DFT (r2SCAN) predicts that TaMoN in #129 (remark: not checked against measurements; the lattice has imaginary phonons at 295 K in one or more functionals) has a fraction of the Fermi surface area on open sheets of 94 % and a closed electron pockets, proportion of FS area of 6 %.
DFT (r2SCAN) predicts that ZrAu3 in Pmmn (with the a axis shorter than b) (remark: not checked against measurements) has a fraction of the Fermi surface area on open sheets of 95 % and a closed electron pockets, proportion of FS area of 5 %.
DFT (r2SCAN) gives Mg2Rh in I4/mmm (remark: not checked against measurements) a fraction of the Fermi surface area on open sheets of 97 % and a relative Fermi surface area of closed hole-like pockets of 3 %.
DFT (r2SCAN) gives Ir (remark: not checked against measurements) a closed electron pockets, proportion of FS area of 81 % and a relative Fermi surface area of closed hole-like pockets of 19 %.
DFT (r2SCAN) gives Pb in #225 (remark: not checked against measurements; the lattice has imaginary phonons at 295 K in one or more functionals) a fraction of the Fermi surface area on open sheets of 62 % and a relative Fermi surface area of closed hole-like pockets of 38 %.
DFT (r2SCAN) predicts that ScCu₂Si₂ in #139 (remark: not checked against measurements) has a fraction of the Fermi surface area on open sheets of 81 % and a relative Fermi surface area of closed hole-like pockets of 19 %.
DFT (r2SCAN) gives D022-TiGa₃ (remark: not checked against measurements) a fraction of the Fermi surface area on open sheets of 72 % and a relative Fermi surface area of closed hole-like pockets of 27 %.
DFT (r2SCAN) gives Nb3Be2 in P4/mbm (remark: not checked against measurements) a fraction of the Fermi surface area on open sheets of 49 % and a relative Fermi surface area of closed hole-like pockets of 49 %.
DFT (r2SCAN) predicts that Cu (remark: not checked against measurements) has a fraction of the Fermi surface area on open sheets of 100 %.
DFT (r2SCAN) predicts that MgNiGe in #62 (remark: not checked against measurements) has a fraction of the Fermi surface area on open sheets of 97 %, a relative Fermi surface area of closed hole-like pockets of 3 % and a closed electron pockets, proportion of FS area of 1 %.
DFT (r2SCAN) predicts that CaCu5-type YCu₅ (remark: not checked against measurements) has a fraction of the Fermi surface area on open sheets of 81 %, a closed electron pockets, proportion of FS area of 19 % and a relative Fermi surface area of closed hole-like pockets of 1 %.